Calculated properties

| compound | symmetry | theory | result |
|---|---|---|---|
| lead tin telluride (Pb3SnTe4) | P4/mmm | r2SCAN+rVV10 | m*_DOS (electrons) 0.38 m_e; conduction band effective density of states Nc at room temperature 5.8e+18 cm^-3; energy difference between the first and second conduction bands 0.00 eV; effective mass of a hole (m*h) 0.099 m_e; density-of-states mass md* for holes 0.15 m_e; 300 K effective density of valence-band states NV 1.4e+18 cm^-3 |
| cesium holmium yttrium selenide (Cs3HoY2Se6) | C2/m | r2SCAN+rVV10 | E_f -2.04 eV/atom |
| Sr-Pd-Zn compound SrPd2Zn4 | P42/mnm | r2SCAN meta-GGA | ρλ along the worst axis 17.2 ×10⁻¹⁶ Ω m² |
| Hf-V-Mn compound Hf2V3Mn | R-3m | r2SCAN meta-GGA | absorptive part of the interband relative permittivity at 3 eV 16; absorptive part of the interband relative permittivity at 5 eV 7.7 |
| LaPtAl6 | P4/mmm | r2SCAN meta-GGA | theoretical band gap 0.00 eV |
| Y-Sc-Al compound Y2ScAl3 | P4/mmm | r2SCAN meta-GGA | density of states at the Fermi energy 0.40 per eV per atom |
| rubidium cerium tin telluride (Rb2CeSnTe4) | P2/m | r2SCAN+rVV10 | site-projected magnetic moment of Ce 0.86 Bohr magnetons; site-projected magnetic moment of Sn 0.04 Bohr magnetons |
| cesium potassium copper sulfide (CsK2CuS2) | Pnnm | r2SCAN+rVV10 | theoretical direct gap Eg^dir 2.77 eV |